First-principles data

amorphous InZnO_x (In/Zn = 1/5), O atom (bonded to 1 In and 3 Zn; 2.51 Å from the defect) at interstitial H (charge -1; as H on metal; nearest metals Zn at 1.7 Å, Zn at 1.9 Å, In at 2.5 Å, Zn at 2.6 Å and Zn at 2.7 Å) by DFT (r2SCAN) (remark: not checked against measurements; a learned potential made the glass; usually not the lowest form at this charge; without the cell's charged background, about 0.2 eV higher per unit of positive charge; with the core hole its sign may differ) -> initial-state O 1s binding-energy shift (relative to its element's mean in the defect-free film) 0.19 eV, initial-state O 1s binding-energy shift (relative to the same atom without the defect) -0.10 eV
amorphous In-Ga-Zn-O (In:Ga:Zn = 1:2:1), O atom (neighbours Ga at 1.84 Å (which has 4 O), Ga at 1.90 Å (4 O), In at 2.13 Å (5 O); 3.38 Å from the defect) at an O vacancy holding one H (charge -1; as H on metal; the missing O was bonded to 3 In and 1 Ga; nearest metals Ga at 2.3 Å, In at 2.3 Å, In at 2.4 Å, In at 2.5 Å and Zn at 3.1 Å) by HSE06 ΔSCF on r2SCAN geometries (remark: not checked against measurements; a learned potential made the glass; it may ionize in a larger cell; metals trap two of the electrons, and in HSE06 such forms are almost never as stable as charge +1; includes a lasting rearrangement of the glass; without the cell's charged background, about 0.2 eV higher per unit of positive charge) -> core-level O 1s binding-energy shift (relative to its element's mean in the defect-free film) -0.14 eV
gas-phase reaction TiF(OH)3 → TiF(OH)2 + OH by a collision-limit estimate on ωB97M(2)//PBE0-D3(BJ) (remark: not checked against measurements) -> log10 of an upper bound on the high-pressure rate constant in s⁻¹ (200 °C) -30.2, log10 of an upper bound on the high-pressure rate constant in s⁻¹ (300 °C) -21.8, log10 of an upper bound on the high-pressure rate constant in s⁻¹ (400 °C) -15.9
ZnO (wurtzite), Be content 50% of cation sites, stress-free, one quasi-random Zn24Be24O48 cell by r2SCAN+rVV10 -> mean Bader charge of Zn 1.29 e, mean Bader charge of Be 1.76 e, mean Bader charge of O -1.52 e
unimolecular decomposition MoOCl3⁻ → Cl + MoOCl2⁻ in vacuum by ωB97M-V//ωB97X-D3(BJ) (remark: not checked against measurements) -> dissociation energy at 0 K 4.25 eV
gas-phase dissociative electron attachment e⁻ + SiH3(CH2SiMe3) → SiH2(CH2SiMe3)⁻ + H by CCSD(T)//ωB97X-D3(BJ) (remark: not checked against measurements) -> thermochemical threshold energy at 0 K 2.57 eV
MgO (magnesium oxide) (space group Fm-3m), in tension along [100], other stresses relaxed by DFT-PBEsol -> true tensile stress (at 1% tensile strain) 2.40 GPa, true tensile stress (at 2.5% tensile strain) 5.47 GPa, true tensile stress (at 5% tensile strain) 9.41 GPa, true tensile stress (at 7.5% tensile strain) 12.2 GPa, true tensile stress (at 10% tensile strain) 14.0 GPa
cubic dysprosium oxide, C atom occupying an O lattice site by hybrid DFT (HSE06) -> distance from the C atom to its nearest neighbour, Dy (charge -2) 2.22 Å, displacement of the C atom from the lattice site (charge -2) 0.11 Å
Ga2O3 in the amorphous state, Ga atom (with a share of the trapped electrons; neighbours O at 1.95, 1.97 and 1.98 Å; nearest metal Ga at 2.46 Å; 2.45 Å from the defect) at an O vacancy holding one H (charge -1; as H on metal; the missing O was bonded to 3 Ga; nearest metals Ga at 1.7 Å, Ga at 1.8 Å, Ga at 2.5 Å, Ga at 3.0 Å and Ga at 3.7 Å) by DFT (r2SCAN) (remark: such values missed their lab check; a learned potential made the glass; metals trap two of the electrons, and in HSE06 such forms are almost never as stable as charge +1) -> quadrupole coupling C_Q of ⁷¹Ga 24.9 MHz, field-gradient asymmetry η 0.35
amorphous SiO2 with 4.1 OH per nm², (cyclopentadienyl)tris(dimethylamido)hafnium adsorbed on a full inhibitor layer of 2,2,6,6-tetramethyl-3,5-heptanedione (enol) (bound by Hthd + OH* → C11H19O2* + H2O; 1.4 per nm²), 1.45 nm² cell by transition-state theory on ωB97M-V//r2SCAN+rVV10 (remark: not checked against measurements; one patch of a glass that a learned potential made; the reference layer relaxed to a lower form; the slab has a lower form; with estimated vibrations) -> Arrhenius activation energy of molecular desorption (250 °C) 0.96 eV, log10 of the rate constant of molecular desorption in s⁻¹ (150 °C) 7.7, log10 of the rate constant of molecular desorption in s⁻¹ (250 °C) 9.9, log10 of the rate constant of molecular desorption in s⁻¹ (350 °C) 11.3
hcp cobalt, substitutional Sc by RPBE (remark: this method missed its lab check) -> lowest principal value of the elastic dipole (positive if it expands the crystal) 9.1 eV, middle principal value of the elastic dipole (positive if it expands the crystal) 9.1 eV, highest principal value of the elastic dipole (positive if it expands the crystal) 11.4 eV
reaction Rh(acac)3* + O* → Rh(acac)2* + CH3C(O)2CHC(CH3)O* on Rh(111) precovered with 5.1 O per nm², 1.57 nm² cell, acac: acetylacetonate by optB88-vdW//rev-vdW-DF2 (remark: the same calculation in rev-vdW-DF2 missed its lab check on clean surfaces' barriers; the barrier may be too low, as DFT didn't follow the whole path; DFT didn't follow the whole path) -> activation barrier from the separately adsorbed reactants 1.64 eV